First-principles data

Q: What does DFT-HSE06 give for the point defect Nb_{C} in C (Fd-3m) (charge 0, spin 1/2, about D2d symmetry, nucleus: C with 4 C at 1.52 to 1.55 Å, 3.95 Å from the atom with the most spin, mean of 8 alike)?
A: The ¹³C hyperfine tensor eigenvalue with the smallest absolute value is 1.68 MHz, the A(¹³C) principal value (second largest in magnitude) is 1.74 MHz, the largest-magnitude principal value of the ¹³C hyperfine tensor is 3.28 MHz and the core polarisation term of the ¹³C isotropic HFCC is -0.26 MHz.

Task: estimate the DFT-HSE06 result for the point defect Ru_{Si} in 4H-SiC (4H polytype, charge +1, spin 1/2, on the hexagonal site of Si, about C1 symmetry, nucleus: C with 3 Si at 1.90 to 1.91 Å and 1 Ru at 1.95 Å, 1.95 Å from the atom with the most spin, mean of 3 alike) (remark: sensitive to the k-mesh).
Answer: ¹³C hyperfine tensor eigenvalue with the smallest absolute value -3.20 MHz, A(¹³C) principal value (second largest in magnitude) -13.8 MHz, largest-magnitude principal value of the ¹³C hyperfine tensor -15.4 MHz and core polarisation term of the ¹³C isotropic HFCC -1.15 MHz